Calculated properties

gas-phase dissociative electron attachment e⁻ + RhCp(C2Me2)(CO) → Rh(C2Me2)(CO) + Cp⁻, C2Me2: 2-butyne by r2SCAN-D4//ωB97X-D3(BJ) (remark: not checked against measurements) -> 0 K thermochemical threshold energy 1.63 eV
wurtzite Al$_{0.75}$Sc$_{0.25}$N with 8.33% of the anions replaced by As, 0 GPa, Al$_{36}$Sc$_{12}$N$_{44}$As$_{4}$ quasirandom supercell, single configuration by HSE06 (remark: the same calculation in r2SCAN+rVV10 missed its lab check) -> thickness coupling coefficient kt² 13.8 %
(210)-cut slab of B1-MgO (Fm-3m) with 9 cationic layers and vacuum on both sides, unpassivated by r2SCAN+rVV10 (remark: the same calculation in HSE06 missed its lab check; the k-mesh can miss a band edge) -> IP (bulk VBM, average of both sides) 5.64 eV
gas-phase reaction Si(OMe)4 + H2S → Si(OMe)3(SH) + MeOH by ωB97M(2)//PBE0-D3(BJ) (remark: not checked against measurements) -> heat of reaction at 298 K (ΔH, negative if exothermic) 56.5 kJ/mol